| crystal | system | functional | remark | result |
|---|---|---|---|---|
| interstitial H near the interface of SiO2 with GaN of either polarity | 0.1 Å deep in a-SiO2 from interface 2 with the (000-1) N face of GaN, coordination 1 N (q = +1), 1 Si (q = -1) | DFT-HSE06 | one site in one model; one charge is only metastable; the H stays a proton, with its electrons on the stack's own atoms; this method missed its lab check; includes rebonding | vertical charge transition level above the GaN VBM (charge 0 → +1) 1.58 eV; Franck-Condon relaxation energy in charge state +1 after the vertical transition from 0 2.46 eV; ΔQ between the relaxed geometries of charge states +1 and 0 8.3 amu^½ Å |
| Ga vacancy near the interface of Al2O3 on GaN(0001) | 6.1 Å inside GaN from its Ga-polar (0001) interface with Al2O3 (interface 1), bonded to 4 N | DFT-HSE06 | one site in one model; a metastable level; the defect moves or rebonds away from this site; not converged with the cell's size; a broken-symmetry spin state; this method missed its lab check; includes rebonding | vertical charge transition level above the GaN VBM (charge +2 → +1) 2.89 eV; Franck-Condon relaxation energy in charge state +1 after the vertical transition from +2 1.57 eV; ΔQ between the relaxed geometries of charge states +2 and +1 12.2 amu^½ Å |
| an N vacancy near the interface of pseudomorphic Al0.25Ga0.75N on GaN(0001) | 0.9 Å into the GaN from interface 2, the N face, (000-1), of GaN against Al0.25Ga0.75N, at a site bonded to 1 Al + 3 Ga | DFT-HSE06 | one site in one model; one charge is only metastable; this method missed its lab check | vertical charge transition level above the GaN VBM (charge 0 → -1) 3.85 eV; Franck-Condon relaxation energy in charge state -1 after the vertical transition from 0 0.51 eV; vertical charge transition level above the GaN VBM (charge -1 → 0) 2.58 eV; Franck-Condon relaxation energy in charge state 0 after the vertical transition from -1 0.76 eV; ΔQ between the relaxed geometries of charge states 0 and -1 2.9 amu^½ Å |
| unsaturated bond on a Ga atom bonded to three N atoms, close to the interface of Si3N4 on the polar faces of GaN | 0.6 Å deep in GaN, interface 1, Ga-face (0001) GaN/Si3N4 | DFT-HSE06 | one site in one model; a metastable level; this method failed its lab check on Si and SiC | vertical charge transition level above the GaN VBM (charge 0 → +1) 1.46 eV; Franck-Condon relaxation energy in charge state +1 after the vertical transition from 0 1.19 eV; ΔQ between the relaxed geometries of charge states +1 and 0 4.3 amu^½ Å |